gas-phase reaction of IrCl(CO)3 with CH3CH2I giving the oxidative-addition product Ir(C2H5)ClI(CO)3 | transition-state theory with Eckart tunneling on r2SCAN-D4//ωB97X-D3(BJ) (remark: the same calculation in ωB97M-V missed its lab check on rates; may be far slower at low pressure; backside and radical paths weren't searched) | log10 k at 100 °C (high-pressure limit, k in cm³ molecule⁻¹ s⁻¹): -32.5 | log10 k at 200 °C (high-pressure limit, k in cm³ molecule⁻¹ s⁻¹): -28.8 | log10 k at 300 °C (high-pressure limit, k in cm³ molecule⁻¹ s⁻¹): -26.4 | log10 k at 400 °C (high-pressure limit, k in cm³ molecule⁻¹ s⁻¹): -24.7
gas-phase reaction between Ga(C2H5)3 and CH3 yielding Ga(CH3CH)(C2H5)2 and CH4 by abstraction | transition-state theory with Eckart tunneling on PBE0-D3(BJ)//ωB97X-D3(BJ) | log10 k at 100 °C (high-pressure limit, k in cm³ molecule⁻¹ s⁻¹): -15.3 | log10 k at 200 °C (high-pressure limit, k in cm³ molecule⁻¹ s⁻¹): -14.8 | log10 k at 300 °C (high-pressure limit, k in cm³ molecule⁻¹ s⁻¹): -14.4 | log10 k at 400 °C (high-pressure limit, k in cm³ molecule⁻¹ s⁻¹): -14.0
gas-phase ligand exchange between Sc(N(CH3)2)3 and Si2H6 yielding Sc(N(CH3)2)2(SiH3) and SiH3N(CH3)2 | transition-state theory with Eckart tunneling on PW6B95-D3(BJ)//ωB97X-D3(BJ) (remark: not checked against measurements; overstated, as the saddle lies below the reactants) | log10 k at 100 °C (high-pressure limit, k in cm³ molecule⁻¹ s⁻¹): -14.0 | log10 k at 200 °C (high-pressure limit, k in cm³ molecule⁻¹ s⁻¹): -13.9 | log10 k at 300 °C (high-pressure limit, k in cm³ molecule⁻¹ s⁻¹): -14.1 | log10 k at 400 °C (high-pressure limit, k in cm³ molecule⁻¹ s⁻¹): -14.3
gas-phase reaction of IrCl(CO)2 with CH3OH giving the oxidative-addition product IrH(CH3O)Cl(CO)2 | transition-state theory with Eckart tunneling on CCSD(T)//ωB97X-D3(BJ) (remark: the same calculation in ωB97M-V missed its lab check on rates; may be far slower at low pressure; the pair may be trapped as a complex; its basis overbinds saddles with such heavy atoms, so the barrier is probably too low) | log10 k at 100 °C (high-pressure limit, k in cm³ molecule⁻¹ s⁻¹): -19.6 | log10 k at 200 °C (high-pressure limit, k in cm³ molecule⁻¹ s⁻¹): -18.6 | log10 k at 300 °C (high-pressure limit, k in cm³ molecule⁻¹ s⁻¹): -17.9 | log10 k at 400 °C (high-pressure limit, k in cm³ molecule⁻¹ s⁻¹): -17.3
homogeneous gas-phase protolytic reaction between SiF(OCH3)3 and CH3OH producing Si(OCH3)4 and HF | transition-state theory with Eckart tunneling on ωB97M-V//ωB97X-D3(BJ) (remark: this method missed its lab check on rates) | log10 k at 100 °C (high-pressure limit, k in cm³ molecule⁻¹ s⁻¹): -27.8 | log10 k at 200 °C (high-pressure limit, k in cm³ molecule⁻¹ s⁻¹): -25.1 | log10 k at 300 °C (high-pressure limit, k in cm³ molecule⁻¹ s⁻¹): -23.3 | log10 k at 400 °C (high-pressure limit, k in cm³ molecule⁻¹ s⁻¹): -22.0
the gas-phase silylation CrO2Cl2 + Si2Cl6 → CrO2(SiCl3)Cl + SiCl4 | transition-state theory with Eckart tunneling on PW6B95-D3(BJ)//ωB97X-D3(BJ) (remark: not checked against measurements) | log10 k at 100 °C (high-pressure limit, k in cm³ molecule⁻¹ s⁻¹): -43.3 | log10 k at 200 °C (high-pressure limit, k in cm³ molecule⁻¹ s⁻¹): -37.4 | log10 k at 300 °C (high-pressure limit, k in cm³ molecule⁻¹ s⁻¹): -33.6 | log10 k at 400 °C (high-pressure limit, k in cm³ molecule⁻¹ s⁻¹): -30.8
the gas-phase ligand exchange Cu(dmap)2 + BCl3 → Cu(dmap)Cl + BCl2OCH(CH2N(CH3)2)(CH3), dmap: 1-dimethylamino-2-propoxide | transition-state theory with Eckart tunneling on r2SCAN-D4//ωB97X-D3(BJ) (remark: not checked against measurements; in ωB97M-V at 300 °C it's limited by collisions, so only an upper bound; overstated, as the saddle lies below the reactants) | log10 k at 100 °C (high-pressure limit, k in cm³ molecule⁻¹ s⁻¹): -9.6 | log10 k at 200 °C (high-pressure limit, k in cm³ molecule⁻¹ s⁻¹): -9.6 | log10 k at 300 °C (high-pressure limit, k in cm³ molecule⁻¹ s⁻¹): -9.5 | log10 k at 400 °C (high-pressure limit, k in cm³ molecule⁻¹ s⁻¹): -9.5
homogeneous gas-phase protolytic reaction between Sn(CH3)2(NH2)2 and NH3 producing Sn(CH3)(NH2)3 and CH4 | transition-state theory with Eckart tunneling on ωB97M-V//ωB97X-D3(BJ) (remark: this method missed its lab check on rates) | log10 k at 100 °C (high-pressure limit, k in cm³ molecule⁻¹ s⁻¹): -35.4 | log10 k at 200 °C (high-pressure limit, k in cm³ molecule⁻¹ s⁻¹): -30.9 | log10 k at 300 °C (high-pressure limit, k in cm³ molecule⁻¹ s⁻¹): -27.8 | log10 k at 400 °C (high-pressure limit, k in cm³ molecule⁻¹ s⁻¹): -25.6
homogeneous gas-phase protolytic reaction between TaI5 and CH3CH2OH producing Ta(CH3CH2O)I4 and HI | transition-state theory with Eckart tunneling on r2SCAN-D4//ωB97X-D3(BJ) (remark: the same calculation in ωB97M-V missed its lab check on rates) | log10 k at 100 °C (high-pressure limit, k in cm³ molecule⁻¹ s⁻¹): -12.9 | log10 k at 200 °C (high-pressure limit, k in cm³ molecule⁻¹ s⁻¹): -13.3 | log10 k at 300 °C (high-pressure limit, k in cm³ molecule⁻¹ s⁻¹): -13.5 | log10 k at 400 °C (high-pressure limit, k in cm³ molecule⁻¹ s⁻¹): -13.7
homogeneous gas-phase protolytic reaction between Ni(CH2CHCH2)2 and HI producing Ni(CH2CHCH2)I and CH3CHCH2 | transition-state theory with Eckart tunneling on PW6B95-D3(BJ)//ωB97X-D3(BJ) (remark: the same calculation in ωB97M-V missed its lab check on rates) | log10 k at 100 °C (high-pressure limit, k in cm³ molecule⁻¹ s⁻¹): -15.3 | log10 k at 200 °C (high-pressure limit, k in cm³ molecule⁻¹ s⁻¹): -14.8 | log10 k at 300 °C (high-pressure limit, k in cm³ molecule⁻¹ s⁻¹): -14.5 | log10 k at 400 °C (high-pressure limit, k in cm³ molecule⁻¹ s⁻¹): -14.2
vapor-phase conversion of CoCl2 and SiH2Cl2 into CoHCl and SiHCl3 by exchange of ligands | transition-state theory with Eckart tunneling on PW6B95-D3(BJ)//ωB97X-D3(BJ) (remark: not checked against measurements) | log10 k at 100 °C (high-pressure limit, k in cm³ molecule⁻¹ s⁻¹): -19.9 | log10 k at 200 °C (high-pressure limit, k in cm³ molecule⁻¹ s⁻¹): -18.6 | log10 k at 300 °C (high-pressure limit, k in cm³ molecule⁻¹ s⁻¹): -17.7 | log10 k at 400 °C (high-pressure limit, k in cm³ molecule⁻¹ s⁻¹): -17.1
gas-phase reaction of MoI4 with H2 giving the oxidative-addition product MoH2I4 | transition-state theory with Eckart tunneling on r2SCAN-D4//ωB97X-D3(BJ) (remark: the same calculation in ωB97M-V missed its lab check on rates; in ωB97M-V at 300 °C it's limited by the product's own Gibbs energy, so only an upper bound; needs a change of spin, so may be far slower; may be far slower at low pressure; a path in another spin may be far faster; the path was sought to a higher form of the product, so it may be slower) | log10 of the high-pressure-limit rate constant (cm³ molecule⁻¹ s⁻¹) for the singlet pathway at 100 °C: -26.6 | log10 of the high-pressure-limit rate constant (cm³ molecule⁻¹ s⁻¹) for the singlet pathway at 200 °C: -23.4 | log10 of the high-pressure-limit rate constant (cm³ molecule⁻¹ s⁻¹) for the singlet pathway at 300 °C: -21.4 | log10 of the high-pressure-limit rate constant (cm³ molecule⁻¹ s⁻¹) for the singlet pathway at 400 °C: -19.9